Simulation summary

Task: estimate the r²SCAN-L result for a 2D sheet of monoclinic Zr2TiS4Se2 in Cm (2-layer).
Answer: electron affinity (EA) 5.4 eV

Task: estimate the DFT-HSE06 result for a rhombohedral Ga3AlP2Sb2(11-20) slab in R3m (10.2 Å slab).
Answer: electron affinity (EA) 4.1 eV

Q: What does DFT-PBEsol give for the (110) surface of MoReS2Te2 in Imm2 (10.0 Å film)?
A: The electron affinity (EA) is 4.6 eV.

Task: estimate the vdW-DF3-opt2 result for an orthorhombic CaGeO3 perovskite(100) slab (8.0 Å slab).
Answer: electron affinity (EA) 4.6 eV

Q: What does DFT-HSE06 give for a rhombohedral LiMgH3(11-20) slab in R-3 (7.4 Å slab)?
A: The electron affinity (EA) is 1.7 eV.

Task: estimate the DFT-r2SCAN result for an orthorhombic Ag2TlAsS4(010) slab in I222 (16.9 Å slab) (remark: doubtful: the cells may differ in a second way, such as a distortion that only some of them made, so their differences needn't come from the stated change).
Answer: electron affinity (EA) 4.3 eV

Task: estimate the MS-PBEl result for an orthorhombic BaSrCdAs2(010) slab in Cmc2_1 (8.7 Å slab).
Answer: electron affinity (EA) 1.6 eV

Task: estimate the DFT (LDA) result for a tetragonal Mg2AgGaS4(100) slab in I-42m (14.2 Å slab).
Answer: electron affinity (EA) 4.9 eV